With DFT (r2SCAN), we obtain for phosphorus oxynitride (PON) (space group I-4m2) an average volume per atom of 13.5 Å^3/atom.
Calculations on Li5SbS4 (space group R-3m) with DFT (r2SCAN) yield a ρ of 2.64 g/cm³, a decomposition energy (negative if stable) of 48 meV/atom and an E_coh per atom of 3.40 eV/atom.
Calculations on Mg2ScCr3O8 (space group C2) with r²SCAN+U yield a ΔHf of -2.87 eV/atom.
With DFT (r2SCAN), we obtain for FeNi3B5 (space group Cmcm) a maximum local moment m_max of 2.34 Bohr magnetons, a saturation magnetisation μ_0M_s of 0.00 T, a magnitude of the spin polarization at the Fermi level of 0.0 % and a lowest energy among non-FM spin configurations, referenced to FM of -24 meV per magnetic atom.
With r²SCAN+U, we obtain for K2Fe2Cr3O9 (space group P-3m1) a maximum local moment m_max of 3.67 Bohr magnetons, a saturation magnetisation μ_0M_s of 0.00 T, a magnitude of the spin polarization at the Fermi level of 0.0 % and a lowest energy among non-FM spin configurations, referenced to FM of -109 meV per magnetic atom.
Calculations on LuNi2Si2 (space group I4/mmm) with DFT (r2SCAN) yield a ρ of 8.12 g/cm³, a decomposition energy (negative if stable) of -68 meV/atom, an E_coh per atom of 5.44 eV/atom and an electronic DOS g(EF) of 0.59 per eV per atom.
Calculations on HfNbSi4 (space group P6222) with DFT (r2SCAN) yield an average volume per atom of 15.2 Å^3/atom.
With hybrid DFT (HSE06), we obtain for B1 cesium iodide a theoretical Eg (direct) of 4.89 eV. As measured, CsI (B2 (CsCl type), Pm-3m) has a band gap of 6.4 eV (at zero pressure).
Calculations on NH4Br3 (space group Cm) with hybrid DFT (HSE06) yield a theoretical Eg of 2.72 eV.
Calculations on YPdGa2 (space group Cmcm) with DFT (r2SCAN) yield a bulk modulus of 107 GPa.
Calculations on LiTa2WB6 (space group Amm2) with DFT (PBE) yield an average volume per atom of 9.6 Å^3/atom.
Calculations on strontium molybdate(IV) (SrMoO3) (space group P21/m) with r²SCAN+U+rVV10 yield a ρ of 6.04 g/cm³ and a decomposition energy (negative if stable) of -51 meV/atom. When SrMoO3 (cubic perovskite, Pm-3m) is measured, the density is 6.127 g/cm³ (theoretical density).